formula, symmetry, case, method, remark, result
Au1 Ni1, -, "(001) slab, about 14 Å thick, with Cu for the outermost Au", DFT (r2SCAN), -, DOS within ~0.2 eV of E_F 0.703 states/eV per atom; spin polarization near the Fermi level -53.10 %; highest spin moment of any atom 0.662 μB
Au1 Hf1 In1, I4/mmm, "(110)-oriented surface, 7.2 Å film", SOGGA, doubtful: it includes the strain energy of another functional's geometry, surface energy per unit area 1.35 J/m2
MnCo2Al, Fm-3m, "Mg substituting for Mn, 1 in 8", DFT (PBEsol), -, DOS within ~0.4 eV of E_F 0.747 states/eV per atom; spin polarization near the Fermi level 62.48 %; net μ_spin per cell 27.12 μB; highest spin moment of any atom 2.674 μB
Mg1 Sb2 Sr2, Cmc2_1, "(100)-oriented surface, 4.7 Å film", SCAN+rVV10, doubtful: it includes the strain energy of another functional's geometry, surface energy per unit area 0.78 J/m2
Bi1 Cl6 Cs1 Pb1, P312, "(11-20)-oriented surface, 14.6 Å film", optPBE-vdW, -, ionization potential 7.09 eV
La2 Mg1 O6 Si1, I4/m, -, DFT (PBEsol), -, effective mass of electrons 0.57 mₑ
BaPdO3, P63mc, "(11-20) surface, 5.7 Å film", DFT (r2SCAN), -, ionization potential 4.82 eV
Mn2GeO4, Pbam, "(010) surface, 13.9 Å film", DFT (r2SCAN), not the ground state, electron affinity (EA) 3.67 eV
Co2 Ni1 Pd5, P2/m, -, DFT (PBEsol), -, magnetic moment per atom 0.76 μB/atom
MnPdNiGa, I-4m2, "(100) surface, 3.8 Å film", hybrid DFT (HSE06), -, magnetic moment per atom 1.17 μB/atom
Cu1 Ga4 Ir2 Sr1, R-3m, "(11-20)-oriented surface, 10.6 Å film", DFT (PBEsol), -, DOS within ~0.2 eV of E_F 0.474 states/eV per atom
Cu1 Mg1 S1 Te1, Cc, -, DFT (r2SCAN), doubtful: it includes the strain energy of another functional's geometry, mixing energy relative to Cu2STe and Mg2STe in the I-42d structure 111.9 meV per atom
Ag5 S4 Sb1, Cmc2_1, "Mg atom occupying a Sb lattice site, 1 in 4", DFT (r2SCAN), -, lattice parameter along the a axis 7.773 Å; unit-cell parameter b 12.57 Å; unit-cell edge length c 8.689 Å; average nearest-neighbor distance at the 3-coordinate dopant site 2.364 Å; relative change in mean atomic volume -0.091 %
Ba1 Co1 O6 Sr1 W1, F-43m, "neutral Sr-on-Ba antisite defect, 40-atom cell", PBEsol+DMFT, not the ground state, long-time d-shell moment in the paramagnet (maximum over sites) 2.844 μB; largest instantaneous d-shell moment m_inst 2.879 μB
Nb1 Rh5, Cmmm, "(100)-oriented surface, 3.8 Å film", DFT (LDA), -, DOS within ~0.2 eV of E_F 1.885 states/eV per atom
Hf2Ge, I4/mcm, "Ru substituting for Hf, 1 in 16", DFT (LDA), -, DOS within ~0.4 eV of E_F 0.520 states/eV per atom
B1 P6 Pt3 Si8, P1, far pair, DFT (PBEsol), doubtful, calculated widest band gap in the vicinity of the Fermi level 0.441 eV
bismuth indate, Pnma, "(001)-oriented surface, 5.6 Å film", hybrid DFT (HSE06), -, calculated E_g^dir 3.718 eV
Hf2ZrNi, P4/mmm, -, WC, doubtful: it includes the strain energy of another functional's geometry, formation energy -0.23 eV atom⁻¹
TiVC2, -, "(11-20) film, about 7 Å thick (on the ordered crystal's own axes), with Cr for the outermost V", DFT (PBEsol), -, calculated band-gap energy 0.00 eV
copper aluminum diselenide, R3m, "(11-20)-oriented surface, 11.9 Å film", DFT (r2SCAN), -, surface energy per unit area 0.26 J/m2
As5 In7 Sb2, I-4m2, "Pb atom occupying an In lattice site (site 4 of 4), 1 in 14", hybrid DFT (HSE06), -, substitution energy 1.30 eV
Cr5 Mn1, -, "(100) slab, about 13 Å thick ({100} on the underlying cubic axes), with Fe for the outermost Cr", DFT (PBEsol), doubtful, magnetic moment per atom 0.54 μB/atom
Mo1 S2 Se2 W1, Pmc2_1, -, HSE06+D3(BJ), doubtful: it includes the strain energy of another functional's geometry, formation energy -0.85 eV atom⁻¹
In1 N1 Ti1 Y2, P4/mmm, -, r²SCAN+D3(BJ), -, DOS within ~0.4 eV of E_F 0.408 states/eV per atom; spin polarization near the Fermi level 11.57 %; highest spin moment of any atom 0.940 μB
Al3 Ba2 In5, P-4m2, "neutral In vacancy (site 3 of 4), 30-atom cell, from the pure elements", DFT (PBEsol), -, formation energy 1.22 eV
Sb3 Sc10 Sn3, P-62m, -, DFT (r2SCAN), -, DOS within ~0.4 eV of E_F 0.761 states/eV per atom
SnGe5, P1, -, DFT (r2SCAN), -, lattice parameter along the a axis 4.117 Å; unit-cell parameter b 8.247 Å; unit-cell edge length c 9.220 Å
Cu3 Pt2, P4_2/m, "(110)-oriented surface, 8.2 Å film", optPBE-vdW, doubtful: it includes the strain energy of another functional's geometry, surface energy per unit area 1.85 J/m2
Fe3 Li1 O12 Sr4, Im-3m, "neutral O vacancy (next to 2 Fe), 40-atom cell", r²SCAN+rVV10, -, DOS within ~0.4 eV of E_F 0.205 states/eV per atom; spin polarization near the Fermi level 0.57 %; highest spin moment of any atom 2.733 μB
Ca2 Ga1 Pt2 Sn3, Cm, "(010)-oriented surface, 6.6 Å film", DFT (PBEsol), -, WF 3.94 eV
Ge3 Mn6 Si1, R3m, -, DFT (r2SCAN), -, DOS within ~0.4 eV of E_F 0.567 states/eV per atom; spin polarization near the Fermi level -41.45 %; highest spin moment of any atom 2.796 μB; mixing energy relative to Mn3Ge2 and Mn3Si2 in the R-3m structure 0.131 meV per atom